DFT results

With PBEsol, we obtain for neutral antisite C on the Si sublattice in V4AuSiC2 (#187) (relative to the pure elements, supercell of 32 atoms) a defect formation enthalpy ΔH_f of 2.98 eV. With r2SCAN, we obtain for the neutral Pt vacancy (13-fold site) in SrPt4B (#191) (relative to the pure elements, supercell of 36 atoms) a defect formation enthalpy ΔH_f of 1.74 eV. With r2SCAN+SOC, we obtain for neutral antisite Bi on the In sublattice (site 1 of 3) in In4Bi3 (#148) (28-atom cell, In-rich growth conditions) (remark: doubtful: it includes the strain energy of another functional's geometry) a defect formation enthalpy ΔH_f of 0.38 eV. Calculations on the neutral I vacancy (14-fold site) in InPb2I5 (#69) (relative to the pure elements, supercell of 32 atoms) with r2SCAN yield a defect formation enthalpy ΔH_f of 2.28 eV. Calculations on a neutral H interstitial in ZnAl4O7 (#15) (relative to the pure elements, supercell of 48 atoms) with r2SCAN yield a defect formation enthalpy ΔH_f of 2.88 eV. With r2SCAN, we obtain for a neutral H interstitial in Ta5MoN6 (#157) (relative to the pure elements, supercell of 36 atoms) a defect formation enthalpy ΔH_f of 1.08 eV. Calculations on neutral antisite Sc on the Pd sublattice (site 3 of 4) in ScPd9Ag2 (#123) (relative to the pure elements, supercell of 24 atoms) with r2SCAN+SOC (remark: doubtful: it includes the strain energy of another functional's geometry) yield a defect formation enthalpy ΔH_f of -2.62 eV. Calculations on the neutral Ca self-interstitial in Sr2CaP4 (#9) (relative to the pure elements, supercell of 28 atoms) with PBEsol yield a defect formation enthalpy ΔH_f of 1.70 eV. Calculations on a neutral H interstitial in LaNi6Si4 (#187) (relative to the pure elements, supercell of 33 atoms) with r2SCAN yield a defect formation enthalpy ΔH_f of 0.56 eV. Calculations on neutral antisite In on the Co sublattice in Co2Ni2InSb (#187) (relative to the pure elements, supercell of 36 atoms) with PET-OMat-S (machine-learned potential) (remark: not the ground state) yield a defect formation enthalpy ΔH_f of 0.30 eV. Calculations on the neutral Fe vacancy in NbFe4Pd (#216) (relative to the pure elements, supercell of 24 atoms) with r2SCAN+rVV10 yield a defect formation enthalpy ΔH_f of 1.70 eV. Calculations on the neutral Ga self-interstitial in ordered In0.75Ga0.25As (#25) (relative to the pure elements, supercell of 32 atoms) with PET-OMat-S (machine-learned potential) yield a defect formation enthalpy ΔH_f of 1.48 eV. With r2SCAN, we obtain for a neutral Te-on-Zr antisite in HfZr2NbTe8 (P-1) (24-atom cell, from the pure elements) (remark: doubtful: it includes the strain energy of another functional's geometry) a defect formation enthalpy ΔH_f of 4.26 eV. With PBEsol, we obtain for neutral antisite S on the Hg sublattice (site 2 of 3) in ordered Mg0.125Cd0.125Hg0.75S (#111) (relative to the pure elements, supercell of 32 atoms) a defect formation enthalpy ΔH_f of 2.10 eV. Calculations on neutral antisite Ti on the Hf sublattice in Hf3Zr3TiN8 (#166) (relative to the pure elements, supercell of 30 atoms) with HSE06 (remark: doubtful: it includes the strain energy of another functional's geometry) yield a defect formation enthalpy ΔH_f of 0.55 eV. With r2SCAN-L, we obtain for neutral antisite Pt on the Au sublattice in RhPt6Au (#123) (relative to the pure elements, supercell of 32 atoms) (remark: doubtful: it includes the strain energy of another functional's geometry) a defect formation enthalpy ΔH_f of -0.27 eV. With N12, we obtain for the neutral P vacancy (5-fold site) in La3Cu4P4O2 (#139) (relative to the pure elements, supercell of 26 atoms) (remark: doubtful: it includes the strain energy of another functional's geometry) a defect formation enthalpy ΔH_f of 1.75 eV. Calculations on a neutral O interstitial in Ti5Ta2Pd (#42) (relative to the pure elements, supercell of 32 atoms) with r2SCAN yield a defect formation enthalpy ΔH_f of -5.54 eV. With PBEsol, we obtain for the neutral C self-interstitial in Zr3Ta2WC6 (#1) (relative to the pure elements, supercell of 36 atoms) a defect formation enthalpy ΔH_f of 4.33 eV. Calculations on a neutral Si-on-In antisite in a sheet of InSiS3 (30-atom cell, from the pure elements) with PBEsol (remark: doubtful) yield a defect formation enthalpy ΔH_f of 1.02 eV. Calculations on a neutral Te interstitial in In2HgTe2 (P-1) (30-atom cell, from the pure elements) with SOGGA (remark: doubtful: it includes the strain energy of another functional's geometry) yield a defect formation enthalpy ΔH_f of -0.06 eV. Calculations on the neutral In vacancy (site 3 of 4) in In7NP6 (#44) (relative to the pure elements, supercell of 28 atoms) with r2SCAN yield a defect formation enthalpy ΔH_f of 4.76 eV. With HSE06, we obtain for the neutral Cl vacancy (site 2 of 3) in HMnCl3 (#2) (relative to the pure elements, supercell of 30 atoms) (remark: not the ground state; doubtful: it includes the strain energy of another functional's geometry) a defect formation enthalpy ΔH_f of 3.77 eV. Calculations on a neutral Te vacancy (site 1 of 5) in Cd2Hg4STe5 (P3m1) (36-atom cell, from the pure elements) with r2SCAN (remark: doubtful: the cell, or its vacuum, may be too small for this result) yield a defect formation enthalpy ΔH_f of 1.32 eV.